Computed values

formula & space group & case & functional & remark & result \\
\hline
zircon-type HoCrO$_{4}$ & - & - & MS1 & doubtful: it includes the strain energy of another functional's geometry & energy of formation -2.51 eV/atom \\
Ga3AlP4 & I212121 & N substituting for P (next to 1 Al and 3 Ga), 1 in 16 & DD-PBE0 & - & calculated widest gap near the Fermi level 1.563 eV; calculated gap between filled and empty levels 1.563 eV \\